{"compound": "Lu5IrIn4", "space_group": "P4/mmm", "system": "keeping the Sc5IrIn4 lattice", "method": "GGA-PBEsol", "DOS within ~0.2 eV of EF [states/eV per atom]": 0.685}
{"compound": "SbGaSe2Te", "space_group": "R3m", "system": "under 2 GPa", "method": "r2SCAN+D3(BJ)", "remark": "doubtful: the average over energy may be far from the value at the Fermi level itself, and can even change the other way", "DOS within ~0.2 eV of EF [states/eV per atom]": 0.240}
{"compound": "PbGe7", "space_group": "P-4m2", "method": "SCAN", "DOS within ~0.2 eV of EF [states/eV per atom]": 0.057}
{"compound": "Co2NiAg3", "space_group": "P3m1", "system": "(0001)-plane biaxial strain: +1%", "method": "OFR2", "DOS within ~0.2 eV of EF [states/eV per atom]": 0.877, "spin polarisation near the Fermi level [%]": -64.74, "maximum local spin moment [μ_B]": 1.867}